Simulation summary

V (Im3̄m, #229), H at a vacancy trap site, H coordination: 5 V, incl. E_f(vacancy), H source: H₂ gas by RPBE on rescaled r²SCAN geometries (remark: not checked against measurements; run without spin, though r2SCAN would give the crystal moments) -> energy of solution ΔE_sol (ZPE not included) 1.81 eV, solution energy E_sol with r²SCAN ZPE 1.87 eV